At the HSE level, oxygen vacancy occupied by one hydrogen atom in low-density amorphous InGaZnO4 (ρ = 5.24 g/cm³) (averaged over sites) (remark: a learned potential made the glass; not checked against measurements; the RPA puts such levels lower in energy; some of its traps are shallow in r2SCAN, and may ionise in a larger cell) shows a (1+/1-) thermodynamic transition level below the conduction band edge of -0.42 eV and a trap depth below EC of the (+1/-1) level, after any downhill migration hop in each charge state of -0.57 eV.
According to r2SCAN+rVV10, a Si atom (bonded to H and 3 N) of intact adsorbed SiH(NMe2)3 on bare, unpassivated (110) RuAl (adsorption density 1.00 nm⁻²) (remark: at best metastable, as a reacted form is lower) has a bond distance R(Si–H) of 1.47 Å, a minimum bond distance r_min(Si–N) of 1.72 Å, a maximum bond distance r_max(Si–N) of 1.79 Å and a height z (z = 0 at the top heavy atom of the adsorbate-free surface) of 3.0 Å.
According to rev-vdW-DF2, H_ad–Mn_W complex, free-standing 2H-phase WS2 single layer (remark: not checked against measurements) has a formation energy when neutral (from α-Mn, H2 gas and bcc W) of 2.52 eV.
According to optB88-vdW//rev-vdW-DF2, a layer of H adatoms on NiSi(010) with Ni/Si termination (lattice constants b < a < c) (simulation cell of 1.16 nm² in the surface plane) (remark: not checked against measurements; the surface itself rearranges; at best metastable in rev-vdW-DF2; may be far too high, as forms that rebuild the surface were set aside) has an E_f per adsorbate at 20.8 nm⁻² (average, referenced to H2(g)) of -0.04 eV.